Task: estimate the PBEsol on r²SCAN+rVV10 geometries result for a shorted capacitor of polar (Pca21) HfO2 (001) between LaO-ended LaNiO3(001) electrodes (8 cation planes thick, cubic perovskite LaNiO3 strained to fit the film, abrupt single-domain model, polarization counted from cubic fluorite) (remark: the same calculation in HSE06 missed its lab check; the electrode is strained by up to 6.6%; an electrode reconstructed).
Answer: electron Schottky barrier height with polarization pointing away from the interface 3.01 eV, electron barrier height for polarization directed toward the interface 2.73 eV, p-type SBH (polarization away from the interface) 1.33 eV and hole barrier height for polarization directed toward the interface 1.61 eV

Task: estimate the r²SCAN+rVV10 result for the reaction [C6H4N3]* + MoCl5 → Cl* + [C6H4N3]MoCl4 at a full inhibitor layer of benzotriazole (bound by benzotriazole + OH* → C6H4N3* + H2O; 3.6 per nm²), less one molecule per cell, on amorphous Al2O3 with 7.2 OH per nm² (1.11 nm² cell) (remark: not checked against measurements; from a constrained structure, not a true saddle; one patch of a glass that a learned potential made; the slab has a lower form; the true top may be higher).
Answer: apparent activation energy relative to the separated reactants 0.01 eV and activation barrier from the adsorbed state 1.56 eV